First-principles data

tetragonal CaZrTiPt2 in I-4m2 | DFT-HSE06 (remark: without LO-TO splitting) | highest phonon wavenumber at q = 0 (without LO–TO splitting) 269 cm⁻¹
Li2Sn2BrCl5 in P1 | HSEsol (remark: doubtful) | electron effective mass 0.93 m_0
hexagonal Lu2Sn in P6_3/mmc | DFT-PBEsol | bulk elastic modulus 68 GPa
trigonal magnesium monoxide in P3m1, +1.2% shear strain between [1-100] and [11-20] | HSE06+BSE | n(589 nm) with excitonic effects 1.792 [measured: unstrained MgO (Fm-3m): refractive index = 1.71 (at 2000 nm)]